formula & space group & system & theory & surface energy σ [J m⁻²] \\
\hline
Zn3BeTe4(10-10) & P63mc, No. 186 & - & r²SCAN+rVV10 & 0.4 \\
CuCdZnTe3(312) & Cm, No. 8 & - & r²SCAN+rVV10 & 0.5 \\
BiHf3N2(0001) & P63/mmc, No. 194 & - & r2SCAN meta-GGA & 0.0 \\
TiBeGe & P63/mmc & (10-12) surface & r2SCAN meta-GGA & 1.6 \\
VCoB3(111) & Cmcm, No. 63 & ISPIN = 1 & r2SCAN meta-GGA & 2.6 \\
HfTiMo(10-11) & P3m1, No. 156 & - & r2SCAN meta-GGA & 2.1 \\
Ta3Re3N & Fd-3m & (331) surface & r2SCAN meta-GGA & 3.0 \\
BaCa3(O2)4(100) & P2/c, No. 13 & - & r2SCAN meta-GGA & 0.4 \\
Li2RhBi(331) & F-43m, No. 216 & - & r²SCAN+rVV10 & 0.9 \\
IrPd6Au2Zn9(010) & Cmmm, No. 65 & - & r2SCAN meta-GGA & 1.4 \\
GaAlS3(201) & Cc, No. 9 & - & r²SCAN+rVV10 & 0.7 \\
W35C36 & Cm & (201) surface & r2SCAN meta-GGA & 3.5 \\
La2Ni2Se(10-13) & P63/mmc, No. 194 & - & r2SCAN meta-GGA & 0.9 \\
NiGa2(123) & Immm, No. 71 & ISPIN = 1 & r2SCAN meta-GGA & 1.2 \\
TiWFe2Os2Al2(110) & I-42d, No. 122 & ISPIN = 1 & r2SCAN meta-GGA & 3.1 \\
BaSrAlTaO6(110) & F-43m, No. 216 & - & r2SCAN meta-GGA & 1.4 \\